TmVO4 (I41/a)
functional: PBE
density ρ: 6.73 g/cm^3
signed distance to the hull of all other phases (positive above): 47 meV per atom